Simulation summary

r2SCAN run on triclinic Zn6Ga2Al (P-1) finished: ε1 at 633 nm = -34, ε2 at 633 nm = 26
r2SCAN run on tetragonal HfZrRh (I4mm) finished: ε1 at 633 nm = 4.2, ε2 at 633 nm = 28
r2SCAN run on cubic CrMn2Co (Fm-3m) finished: ε1 at 633 nm = 17, ε2 at 633 nm = 28
r2SCAN run on tetragonal LaAuAl6 (P4/mmm) finished: ε1 at 633 nm = 2.5, ε2 at 633 nm = 23
r2SCAN run on orthorhombic SrAcGa3 (Cmcm) finished: ε1 at 633 nm = 4.4, ε2 at 633 nm = 18
r²SCAN+rVV10 run on rhombohedral Ac4Ir2Se (R-3m) finished: ε1 at 633 nm = -2.0, ε2 at 633 nm = 11
r2SCAN run on tetragonal Y2MgPt2 (P4/mbm) finished: ε1 at 633 nm = -7.4, ε2 at 633 nm = 14
r²SCAN+rVV10 run on SrLa5Se6 (C2/m) finished: ε1 at 633 nm = 0.23, ε2 at 633 nm = 2.9